Calculated properties

We ran transition-state theory on optB88-vdW//r2SCAN+rVV10 on the reaction O-H* + HfCl4 → O-HfCl3* + HCl on α-cristobalite SiO2(101) with 4.9 single silanols per nm² (1.63 nm² cell, gas at 10 Pa) (remark: not checked against measurements) and found that its Arrhenius activation energy of the gaseous product's desorption step, 250 °C is 0.28 eV and its log10 of the rate coefficient for desorption of the gaseous product in s⁻¹ at 250 °C is 12.8.
When the reaction N-H* + SiMe3Cl → N-SiMe3* + HCl (SiMe3Cl = chlorotrimethylsilane) on a-Si3N4 with 4.3 NH2/nm² and 4.3 NH/nm² (1.16 nm² cell, gas at 10 Pa) is calculated with transition-state theory on optB88-vdW//r2SCAN+rVV10 (remark: not checked against measurements; its edge-sharing tetrahedra may be unusually reactive; one patch of a glass that a learned potential made; the adsorbed by-product has given its proton to another atom; the slab has a lower form), the Arrhenius activation energy of the gaseous product's desorption step, 250 °C is 0.60 eV and the log10 of the rate coefficient for desorption of the gaseous product in s⁻¹ at 250 °C is 10.3.
When the reaction O-H* + HfI4 → O-HfI3* + HI at a full inhibitor layer of trimethoxy(propyl)silane (bound by Si(nPr)(OMe)3 + H* → SiC5H13O2* + CH4O; 2.5 per nm²) on amorphous HfO2 film surface with an areal OH density of 6.7/nm² (1.19 nm² cell, gas at 10 Pa) is calculated with transition-state theory on HSE06-D3(BJ)//r2SCAN+rVV10 (remark: not checked against measurements; one patch of a glass that a learned potential made; the separated products may be too high; with estimated vibrations), the Arrhenius activation energy of the gaseous product's desorption step, 250 °C is 0.45 eV and the log10 of the rate coefficient for desorption of the gaseous product in s⁻¹ at 250 °C is 11.2.